Computed values

LAK on r2SCAN geometries run on low-density a-InGaZnO4 (ρ = 4.75 g/cm³), Ga atom (neighbours O at 1.81, 1.87, 1.90 and 1.93 Å; nearest metal Zn at 2.94 Å; 3.75 Å from the defect) at an O vacancy (charge +2; the missing O was bonded to 1 In and 2 Ga; nearest metals In at 2.0 Å, Ga at 2.7 Å, Ga at 3.0 Å, Ga at 3.2 Å and Ga at 3.7 Å) (remark: such values missed their lab check; a learned potential made the glass; includes a lasting rearrangement of the glass) finished: ⁷¹Ga QCC (C_Q) = 30.9 MHz, quadrupolar asymmetry parameter ηQ = 0.61